Calculations on Ce on the Ga site in β-gallium(III) oxide in C2/m, No. 12 (octahedral Ga site, charge +1, no free-carrier scattering, averaged over directions) with HSE06 (partly with r2SCAN force constants) + T-matrix and Boltzmann transport (remark: the same calculation in r2SCAN missed its lab check on dopants that give free carriers; the defect's scattering is probably a little low) yield a defect density required to reduce the lattice thermal conductivity by 10% at room temperature of 2.1e+19 cm⁻³ and a defect density required to reduce the lattice thermal conductivity by 50% at room temperature of 4.5e+20 cm⁻³.